amorphous HfO2 with 6.7 OH/nm², ZrCl4 adsorbed on a full inhibitor layer of (dimethylamino)trimethylsilane (bound by SiMe3(NMe2) + H* → SiC3H9* + C2H7N; 2.5 per nm²), 1.19 nm² surface unit cell, gas-phase pressure of 10 Pa
functional: transition-state theory on r2SCAN+rVV10
remark: not checked against measurements; one patch of a glass that a learned potential made; with estimated vibrations
log10 of the equilibrium fractional coverage of the molecular (non-dissociated) precursor state at 250 °C, ignoring its reactions: -3.2

amorphous SiO2 with 4.1 OH per nm², bis(N,N'-diisopropylacetamidinato)manganese adsorbed on a full inhibitor layer of (dimethylamino)trimethylsilane (bound by SiMe3(NMe2) + H* → SiC3H9* + C2H7N; 2.8 per nm²), 1.45 nm² cell, gas at 10 Pa
functional: transition-state theory on ωB97M-V//r2SCAN+rVV10
remark: not checked against measurements; one patch of a glass that a learned potential made; the slab has a lower form; with estimated vibrations
log10 of the equilibrium fractional coverage of the molecular (non-dissociated) precursor state at 250 °C, ignoring its reactions: -6.6

clean (100) surface of TiN, tricarbonyl(trimethylenemethane)ruthenium adsorbed on a full inhibitor layer of isopropanol (bound by iPrOH → C3H7O* + ½ H2; 5.0 per nm²), less one molecule per cell,, 1.78 nm² surface unit cell, gas-phase pressure of 10 Pa
functional: transition-state theory on optB88-vdW//r2SCAN+rVV10
remark: not checked against measurements; its electronic state is in doubt; with estimated vibrations
log10 of the equilibrium fractional coverage of the molecular (non-dissociated) precursor state at 250 °C, ignoring its reactions: -7.4

clean W(110) surface, (tert-butylimido)tris(dimethylamido)tantalum adsorbed on a full inhibitor layer of butanethiol (bound by BuSH → C4H9S* + ½ H2; 6.1 per nm²), 1.48 nm² surface unit cell, gas-phase pressure of 10 Pa
functional: transition-state theory on rev-vdW-DF2//r2SCAN+rVV10
remark: not checked against measurements; with estimated vibrations
log10 of the equilibrium fractional coverage of the molecular (non-dissociated) precursor state at 250 °C, ignoring its reactions: -11.8

clean Cu(111) surface, HfCl4 adsorbed on a full inhibitor layer of acetic acid (bound by AcOH → C2H3O2* + ½ H2; 6.7 per nm²), 1.48 nm² surface unit cell, gas-phase pressure of 10 Pa
functional: transition-state theory on optB88-vdW//r2SCAN+rVV10
remark: not checked against measurements; the inhibitors move aside, over an unknown barrier; with estimated vibrations
log10 of the equilibrium fractional coverage of the molecular (non-dissociated) precursor state at 250 °C, ignoring its reactions: -4.2

clean Ru(0001) surface, HfCl4 adsorbed on a full inhibitor layer of (dimethylamino)dimethyl(3,3,3-trifluoropropyl)silane (bound by SiMe2(C2H4CF3)(NMe2) → SiC7H15NF3* + ½ H2; 1.9 per nm²), less one molecule per cell,, 1.57 nm² surface unit cell, gas-phase pressure of 10 Pa
functional: transition-state theory on optB88-vdW//r2SCAN+rVV10
remark: not checked against measurements; with estimated vibrations
log10 of the equilibrium fractional coverage of the molecular (non-dissociated) precursor state at 250 °C, ignoring its reactions: 0.0